Computed values

Al2VF9 (#164)
functional: a test of r2SCAN+U's magnetic order (no splitting calculated)
remark: not an altermagnet
mean altermagnetic spin-splitting energy calculated with the HSE06 hybrid functional: 0.000 eV

cobalt(III) oxyfluoride (CoOF) (#4)
functional: HSE06
mean altermagnetic spin-splitting energy calculated with the HSE06 hybrid functional: 0.0377 eV

TlNiP3O9 (#146)
functional: a test of r2SCAN+U's magnetic order (no splitting calculated)
remark: not an altermagnet
mean altermagnetic spin-splitting energy calculated with the HSE06 hybrid functional: 0.000 eV

CoTe2O5 (#62)
functional: HSE06
mean altermagnetic spin-splitting energy calculated with the HSE06 hybrid functional: 0.0119 eV

K2Ni3F8 (#14)
functional: a test of r2SCAN+U's magnetic order (no splitting calculated)
remark: not an altermagnet
mean altermagnetic spin-splitting energy calculated with the HSE06 hybrid functional: 0.000 eV

VMo2O6 (#136)
functional: a test of r2SCAN+U's magnetic order (no splitting calculated)
remark: not an altermagnet
mean altermagnetic spin-splitting energy calculated with the HSE06 hybrid functional: 0.000 eV

gadolinium zirconate (Gd2Zr2O7) (#227)
functional: HSE06
mean altermagnetic spin-splitting energy calculated with the HSE06 hybrid functional: 0.0203 eV

trimanganese tellurate (Mn3TeO6) (#148)
functional: a test of r2SCAN+U's magnetic order (no splitting calculated)
remark: not an altermagnet
mean altermagnetic spin-splitting energy calculated with the HSE06 hybrid functional: 0.000 eV

SrLaO2(O2) (#8)
functional: a test of r2SCAN's magnetic order (no splitting calculated)
remark: not an altermagnet
mean altermagnetic spin-splitting energy calculated with the HSE06 hybrid functional: 0.000 eV

Mn3V2Si3O12 (#230)
functional: a test of r2SCAN+U's magnetic order (no splitting calculated)
remark: not an altermagnet
mean altermagnetic spin-splitting energy calculated with the HSE06 hybrid functional: 0.000 eV

ilmenite-type MnSnO3 (R-3)
functional: a test of r2SCAN's magnetic order (no splitting calculated)
remark: not an altermagnet
mean altermagnetic spin-splitting energy calculated with the HSE06 hybrid functional: 0.000 eV

SrV2O5 (Pmmn)
functional: HSE06
mean altermagnetic spin-splitting energy calculated with the HSE06 hybrid functional: 0.002 eV

cubic perovskite RbVF3
functional: a test of r2SCAN+U's magnetic order (no splitting calculated)
remark: not an altermagnet
mean altermagnetic spin-splitting energy calculated with the HSE06 hybrid functional: 0.000 eV

A-site-ordered perovskite YCu3Cr4O12
functional: a test of r2SCAN+U's magnetic order (no splitting calculated)
remark: not an altermagnet
mean altermagnetic spin-splitting energy calculated with the HSE06 hybrid functional: 0.000 eV

gadolinium oxytelluride (Gd2O2Te) (#139)
functional: a test of r2SCAN's magnetic order (no splitting calculated)
remark: not an altermagnet
mean altermagnetic spin-splitting energy calculated with the HSE06 hybrid functional: 0.000 eV

V4SiTe4S4 (#216)
functional: a test of r2SCAN's magnetic order (no splitting calculated)
remark: not an altermagnet, but too close in energy to one to be ranked
mean altermagnetic spin-splitting energy calculated with the HSE06 hybrid functional: 0.000 eV

SrLaMnSbO6 (#4)
functional: HSE06
mean altermagnetic spin-splitting energy calculated with the HSE06 hybrid functional: 0.005 eV

LaMoO3 (#62)
functional: a study of an altermagnet's splitting in HSE06 (with r2SCAN+U's k-mesh correction)
remark: from a coarse k-mesh
mean altermagnetic spin-splitting energy calculated with the HSE06 hybrid functional: 0.011 eV

K2Cu(CO3)2 (#43)
functional: a test of r2SCAN+rVV10's magnetic order (no splitting calculated)
remark: not an altermagnet
mean altermagnetic spin-splitting energy calculated with the HSE06 hybrid functional: 0.000 eV

(NH4)2Cu(C2O4)2 (#14)
functional: a test of r2SCAN+rVV10's magnetic order (no splitting calculated)
remark: not an altermagnet
mean altermagnetic spin-splitting energy calculated with the HSE06 hybrid functional: 0.000 eV

CrTi2F9 (#5)
functional: a test of r2SCAN+U's magnetic order (no splitting calculated)
remark: not an altermagnet
mean altermagnetic spin-splitting energy calculated with the HSE06 hybrid functional: 0.000 eV

henmilite (Ca2Cu[B(OH)4]2(OH)4)
functional: a test of r2SCAN+rVV10's magnetic order (no splitting calculated)
remark: not an altermagnet
mean altermagnetic spin-splitting energy calculated with the HSE06 hybrid functional: 0.000 eV

Cu3SiO4 (#67)
functional: a study of an altermagnet's splitting in HSE06 (with r2SCAN+U's k-mesh correction)
remark: from a coarse k-mesh
mean altermagnetic spin-splitting energy calculated with the HSE06 hybrid functional: 0.025 eV

dichromium pentafluoride (Cr2F5) (#15)
functional: a test of r2SCAN+U's magnetic order (no splitting calculated)
remark: not an altermagnet
mean altermagnetic spin-splitting energy calculated with the HSE06 hybrid functional: 0.000 eV